First-principles data

At the RPBE level, Zr3HfC4 (Pm-3m) (-2.4% isotropic strain within the (110) plane) shows an electronic density of states near the Fermi level (within about 0.2 eV) of 0.141 states/eV per atom.
At the MEAM (force field) level, Si7C3 (R3m) (remark: doubtful: it relaxed to a cell whose proportions differ from the given one's by over 8%) shows an isotropic shear modulus μ (Hill approximation) of 77.14 GPa, a Hill-averaged Young's modulus of 192.4 GPa, a Poisson's ratio νH in the Hill approximation of 0.247, a calculated Vickers hardness (empirical relation) of 11.65 GPa, a longitudinal wave speed cL in a polycrystal of 9.145 km/s and a transverse acoustic velocity vT in polycrystalline form of 5.299 km/s.
At the PBE level, TiSnN2 (R-3m) (external pressure of 15 GPa) shows a calculated VBM–CBM gap of 0.00 eV.
At the rev-vdW-DF2 level, SbB2N3 (P3m1) shows a formation enthalpy of -0.01 eV/atom.
At the SevenNet-0 (machine-learned potential) level, B1 NaBr (+2% [001] uniaxial strain) shows an energy difference ΔE with respect to the unstrained lattice of 0.983 meV atom⁻¹ and a uniaxial stress (tension positive) of 0.552 GPa.
At the Stillinger-Weber (force field) level, Hg4SeTe2S (P1) shows a bulk modulus B of 49 GPa.
At the PBEsol level, HgBaTe2 (R-3m) shows a mean atomic volume of 34.6 Å³/atom.
At the PBE level, NiIr11 (P-6m2) (+1.2% [1-100] uniaxial strain) shows an electronic density of states near the Fermi level (within about 0.4 eV) of 1.318 states/eV per atom and a uniaxial stress (tension positive) of 5.518 GPa.